Crystal; Space group; Method; Mean Bader basin volume (Sr) [Å³]; Mean Bader basin volume (Pd) [Å³]; Mean Bader basin volume (Cu) [Å³]; Mean Bader basin volume (Ga) [Å³]
SrPdCuGa2; I-4m2; r2SCAN; 18.7; 22.7; 17.8; 19.6